Calculated properties

1. TlAuK2 (space group Cmcm): r²SCAN average volume per atom 36 A^3/atom
2. ZnSrAsP (space group Imm2): r²SCAN magnetic moment 0.0 Bohr magnetons per atom
3. TaO2Br (space group Cmcm): r2SCAN+rVV10 energy separation to the next band at the valence band maximum 0.36 eV, smallest splitting between the lowest and next conduction bands near the conduction band minimum 0.26 eV, smallest energy separation to the next band among states near the valence band maximum 0.05 eV, mean effective mass m* of the heavier charge carrier 2.00 m_e, heavier-to-lighter carrier mean effective mass ratio 3.98
4. LaGaGeI (space group P-3m1): r2SCAN+D4 average volume per atom 30 A^3/atom
5. K3Ta3O12B2 (space group P-62m): r²SCAN calculated density 5.54 g/cm³, energy relative to competing phases -17 meV atom⁻¹, atomization energy per atom 6.51 eV atom⁻¹; vs measured: density 5.61 g/cm³ (single crystal, measured density)
6. LiAlC2N4 (space group Pbcn): r²SCAN enthalpy of formation -0.7 eV atom⁻¹
7. Cs4ZrTe3Se (space group P21/m): r2SCAN+rVV10 with independent particles and HSE06's gap, at long wavelengths static birefringence Δn (IPA) 0.062, long-wavelength refractive index (IPA) 2.15
8. Sn3TeI2Br2 (space group P-3m1): r2SCAN+rVV10 magnetic moment 0.0 Bohr magnetons per atom
9. Ca3SbP (space group Pm-3m): HSE06 calculated bandgap 1.2 eV
10. Ca3PN (space group R-3c): r²SCAN magnetic moment 0.0 Bohr magnetons per atom
11. Ag3CsS8 (space group R-3m), element: S: r²SCAN average screening contribution to the S 2p3/2 shift 0.92 eV
12. NbBaKO4 (space group Pnma): at 0 K, the Pockels tensor max. clamped EO coefficient rij 0.00 pm/V, largest clamped electro-optic figure of merit n³r/ε with ε along the field 0.00 pm/V, constant-strain EO figure of merit n³r in the most favorable direction 0.0 pm/V